A neutral vacant Au site (VAu) in trigonal HfNiAuAl (space group #164) (32-atom cell, from the pure elements) was studied in r²SCAN+SOC, where its E_form equals 1.8 eV.
The (100) surface of orthorhombic TiTaMo4 (space group #65) (6.7 Å film) was studied in r²SCAN+SOC, where its WF equals 4.6 eV.
Within BEEF-vdW, monoclinic ZnAs4 (space group #14) is found to have a theoretical band gap Eg of 0.0 eV.
Measurements on bulk SrAg2GeS4 (tetragonal) find a band gap of 1.73 eV. The (110) surface of orthorhombic SrAg2GeS4 (space group #31) (10.6 Å film) was studied in TM, where its theoretical band gap Eg equals 1.7 eV.
Substitutional K on the Hf site (KHf) (15-fold site) in hexagonal Hf5Si3 (space group #193) (1 in 20) was studied in r²SCAN+rVV10, where its DOS near EF (about ±0.4 eV) equals 0.462 states/eV per atom.
Within PBEsol, Hf4Ta3C7 (space group C2/m) is found to have a formation energy from the elements of -0.9 eV atom⁻¹.
Substitutional Cl on the O site (ClO) (site 1 of 2) in monoclinic Na5NpO6 (space group #12) (1 in 18) was studied in PBEsol, where its unit cell dimension a equals 5.891 Å, its unit-cell parameter b equals 10.11 Å, its length of lattice vector c equals 5.824 Å, its mean nearest-neighbor distance dNN of the dopant site equals 2.504 Å and its relative change in volume per atom equals 4.629 %.
Within HSE06, stannite Cu2ZnGeTe4 (remark: doubtful) is found to have a theoretical largest energy gap near the Fermi level of 0.398 eV.
Within LDA, substitutional Te on the Se site (TeSe) (2-fold site) in a sheet of WSnS2Se2 (25% Te) (remark: doubtful) is found to have a WF of 5.8 eV.
tetragonal CeNbO4 (cerium niobate) (space group #88) was studied in PBEsol, where its spin polarisation of the electronic states near the Fermi level equals 76.29 % and its largest on-site spin moment equals 0.855 Bohr magnetons.
Within HSE06, the (110) surface of Ag7Al3 (space group Pmm2) (4.7 Å film) is found to have a theoretical band gap Eg of 0.0 eV.
A neutral Eu vacancy in Eu2Sn2O7 (space group Fd-3m) (44-atom cell) was studied in PBEsol, where its DOS near EF (about ±0.4 eV) equals 0.764 states/eV per atom, its spin polarisation of the electronic states near the Fermi level equals 90.40 %, its total magnetization of the cell equals 39 Bohr magnetons and its largest on-site spin moment equals 6.008 Bohr magnetons.
A neutral Ni vacancy (site 1 of 2) in Y2Ni2Te (space group P-6m2) (35-atom cell, from the pure elements) was studied in HSE06 (remark: doubtful: it includes the strain energy of another functional's geometry), where its E_form equals 0.8 eV.
Substitutional Mg on the In site (MgIn) in cubic BaInBi4 (space group #216) (1 in 4) was studied in r2SCAN, where its unit cell dimension a equals 9.448 Å, its average distance from the dopant site to its 16 nearest neighbors equals 3.953 Å and its relative change in volume per atom equals -0.181 %.
Y2GaSi2 (space group Immm) was studied in r2SCAN, where its DOS near EF (about ±0.2 eV) equals 0.443 states/eV per atom.
The (110) surface of tetragonal TaRuO4 (space group #109) (9.6 Å film) was studied in HSE06, where its E_vac − E_CBM equals 6.1 eV.
The (110) surface of tetragonal NiCu4Al5 (space group #123) (8.3 Å film) was studied in PBEsol, where its surface energy γ equals 1.2 J m⁻².
Substitutional Ta on the W site (TaW) in tetragonal WMo9 (space group #123) (1 in 4) was studied in HSE06, where its substitution energy E_sub equals -0.7 eV.
Mn substituting for Si in Ir2Si (space group Pnma) (1 in 8) was studied in r²SCAN+rVV10, where its substitution energy E_sub equals 1.0 eV.
Within PBEsol, the (110) surface of cubic Mg2YAg (space group #216) (5.0 Å film) is found to have a WF of 3.6 eV.
Pb substituting for In in SrAu2In (space group R-3m) (1 in 8) was studied in PBEsol, where its substitution energy E_sub equals 0.5 eV.
Within BEEF-vdW, monoclinic Sc10Sb5As3Se2 (space group #6) is found to have a DOS near EF (about ±0.4 eV) of 0.334 states/eV per atom.
Experimentally, bulk Ni3P (I-4) has a band gap of 0 eV (a metal, no gap). Within OFR2, the (001) surface of orthorhombic Ni3P (trinickel phosphide) (space group #63) (9.9 Å film) is found to have a theoretical band gap Eg of 0.0 eV.
The (100) surface of tetragonal SrMgPdGe2 (space group #119) (8.6 Å film) was studied in r2SCAN (remark: doubtful), where its DOS near EF (about ±0.2 eV) equals 0.454 states/eV per atom.
Within DD-RSH-CAM, RbCl2 (space group I4/mmm) is found to have a theoretical band gap Eg of 6.6 eV.
Within optB88-vdW, substitutional Zr on the Hf site (ZrHf) in tetragonal YHfGe (space group #129) (1 in 8) is found to have a DOS near EF (about ±0.4 eV) of 0.783 states/eV per atom.
The (110) surface of tetragonal Zr2MnRh (space group #123) (6.8 Å film) was studied in r2SCAN (remark: doubtful), where its surface energy γ equals 1.7 J m⁻².
Within HSE06, a neutral Pd vacancy in W2Ir9Pd (space group P4/mmm) (48-atom cell) is found to have a DOS near EF (about ±0.4 eV) of 0.462 states/eV per atom.
Within PBEsol, the (010) surface of monoclinic LuO2 (space group #12) (5.3 Å film) is found to have a theoretical band gap Eg of 2.1 eV.
A neutral Se antisite on the Mo site (SeMo) (next to 6 S) in trigonal Mo3SnS5Se3 (space group #156) (36-atom cell) was studied in LDA, where its total magnetization of the cell equals 0.000 Bohr magnetons and its largest on-site spin moment equals 0.000 Bohr magnetons.
A neutral Zr antisite on the Ti site (ZrTi) in orthorhombic ZrTiAs2Te2 (space group #44) (30-atom cell) was studied in r2SCAN, where its mean outward displacement of first-shell atoms from the defect site equals 0.055 Å and its displacement d_max of the most displaced host atom equals 0.078 Å.
The (11-20) surface of K4BeP2 (space group R-3m) (13.8 Å film) was studied in HSE06, where its surface energy γ equals 0.3 J m⁻².